compound	system	functional	remark	principal ²⁷Al hyperfine value (smallest in size) [MHz]	principal ²⁷Al hyperfine value (middle in size) [MHz]	principal ²⁷Al hyperfine value (largest in size) [MHz]
wurtzite AlN	aluminum vacancy paired with interstitial hydrogen, charge -1, spin 1/2, about Cs symmetry, nucleus: Al with 4 N at 1.87 to 1.93 Å, 1.87 Å from the atom with the most spin, mean of 2 alike	hybrid DFT (HSE06)	the isotropic part lacks core polarization	-25.7	-28.1	-28.8